W (110), bare, reaction MoCl5 → MoCl4* + Cl* at a full inhibitor layer of pinacolborane (bound by HBpin → BC6H12O2* + ½ H2; 2.7 per nm²), less one molecule per cell,, 1.48 nm² cell
functional: optB88-vdW//r2SCAN+rVV10
remark: not checked against measurements; other bonds change too
reaction energy to the adsorbed products, relative to the separated reactants: -7.06 eV

Cu (100), bare, reaction Hf(NMe2)4 → C8H23HfN4* + H* (by C-H scission; Hf(NMe2)4 = tetrakis(dimethylamido)hafnium) at a full inhibitor layer of aniline (bound by aniline → C6H6N* + ½ H2; 3.9 per nm²), less one molecule per cell,, 1.01 nm² cell
functional: optB88-vdW//r2SCAN+rVV10
remark: not checked against measurements; a product has no bond to the surface, and might desorb; the inhibitors move aside, over an unknown barrier
reaction energy to the adsorbed products, relative to the separated reactants: -0.40 eV

Mo (110), bare, reaction C2F3O* + H2 → C2HF3O + H* at a full inhibitor layer of CF3COOH (bound by CF3COOH → C2OF3* + O* + ½ H2; 3.9 per nm²), 1.54 nm² cell
functional: RPBE//r2SCAN+rVV10
remark: r2SCAN+rVV10 missed its lab check on layers' densities and losses
reaction energy to the adsorbed products, relative to the separated reactants: -0.22 eV
energy of the separated products relative to the separated reactants: 0.06 eV
E_des of the gaseous product: 0.29 eV

TiN(100) (clean surface), reaction GaMe3 → GaMe2* + Me* (GaMe3 = trimethylgallium) at a full inhibitor layer of butanethiol (bound by BuSH → C4H9S* + ½ H2; 5.6 per nm²), less one molecule per cell,, 1.78 nm² cell
functional: r2SCAN+rVV10
remark: not checked against measurements; the inhibitors move aside, over an unknown barrier; the reference layer relaxed to a lower form
reaction energy to the adsorbed products, relative to the separated reactants: 0.56 eV

Ru (0001), bare, reaction SiH2(NEt2)2 → C8H21N2Si* + H* (by C-H scission; SiH2(NEt2)2 = bis(diethylamino)silane) at a full inhibitor layer of butanethiol (bound by BuSH → C4H9S* + ½ H2; 5.7 per nm²), less one molecule per cell,, 1.57 nm² cell
functional: r2SCAN+rVV10
remark: not checked against measurements
reaction energy to the adsorbed products, relative to the separated reactants: -0.02 eV

hydroxylated (0001) face of hexagonal La2O3 at an areal OH density of 10.0 nm⁻², reaction [C6H6N]* + MoCl5 → Cl* + [C6H6N]MoCl4 at a full inhibitor layer of aniline (bound by aniline + OH* → C6H6N* + H2O; 3.3 per nm²), less one molecule per cell,, 1.20 nm² cell
functional: optB88-vdW//r2SCAN+rVV10
remark: not checked against measurements; in the adsorbed product the ligand only bridges to the surface; the slab has a lower form; the surface has many forms, and lower ones may exist
reaction energy to the adsorbed products, relative to the separated reactants: -1.98 eV

amorphous HfO2 with 6.7×10¹⁴ OH/cm², reaction [C3H7O]* + HfCl4 → Cl* + [C3H7O]HfCl3 at a full inhibitor layer of isopropanol (bound by iPrOH + OH* → C3H7O* + H2O; 5.0 per nm²), 1.19 nm² cell
functional: optB88-vdW//r2SCAN+rVV10
remark: not checked against measurements; one patch of a glass that a learned potential made; other bonds change too
reaction energy to the adsorbed products, relative to the separated reactants: -0.76 eV
energy of the separated products relative to the separated reactants: 0.23 eV

4H-SiC(0001) slab with every top-layer silicon atom terminated by one hydrogen atom, reaction Mo(PhEt)2 → Mo(PhEt)* + PhEt (Mo(PhEt)2 = bis(ethylbenzene)molybdenum), 0.98 nm² cell
functional: r2SCAN+rVV10
remark: not checked against measurements; a structure isn't fully relaxed; on the hexagonally stacked one of this polytype's two terraces
energy of the separated products relative to the separated reactants: 0.46 eV

amorphous SiO2 with 4.1×10¹⁴ OH/cm², reaction O-H* + HfCp(NMe2)3 → O-Hf(C5H5)(NMe2)2* + HNMe2 (HfCp(NMe2)3 = (cyclopentadienyl)tris(dimethylamido)hafnium) at a full inhibitor layer of octylphosphonic acid (bound by OctPO3H2 + OH* → PC8H18O3* + H2O; 4.1 per nm²), less one molecule per cell,, 1.45 nm² cell
functional: ωB97M-V//r2SCAN+rVV10
remark: not checked against measurements; one patch of a glass that a learned potential made; the reference layer relaxed to a lower form; the slab has a lower form
reaction energy to the adsorbed products, relative to the separated reactants: -0.14 eV
energy of the separated products relative to the separated reactants: -0.56 eV

hydroxylated monoclinic ZrO2(-111), with 4.5 bridging OH per nm², reaction Ru(acac)3 → RuC15H21O6* (in which its C bonds to the surface's O; Ru(acac)3 = tris(acetylacetonato)ruthenium), 1.33 nm² cell
functional: HSE06-D3(BJ)//r2SCAN+rVV10
remark: not checked against measurements
reaction energy to the adsorbed products, relative to the separated reactants: -1.95 eV

model native oxide of W: a-WO3, 4.1 OH nm⁻², reaction O-[C6H11]* + HfCl4 → O-HfCl3* + [C6H11]Cl at a full inhibitor layer of 3-hexyne (bound by hexyne + H* → C6H11*; 2.7 per nm²), 1.46 nm² cell
functional: optB88-vdW//r2SCAN+rVV10
remark: not checked against measurements; one patch of a glass that a learned potential made
reaction energy to the adsorbed products, relative to the separated reactants: -0.06 eV

amorphous MoO3 with 4.1 OH per nm² (a model of molybdenum's native oxide), carrying the product of O-H* + Ru(tmm)(CO)3 → O-Ru(CO)3(tmm·H)*, reaction Ru(CO)3(tmm·H)* + H2 → RuH(CO)3(tmm·H)* + H* (with that H on an atom that held the fragment), 1.46 nm² cell
functional: optB88-vdW//r2SCAN+rVV10
remark: not checked against measurements; one patch of a glass that a learned potential made; the path was followed in a higher electronic state
reaction energy to the adsorbed products, relative to the separated reactants: 0.86 eV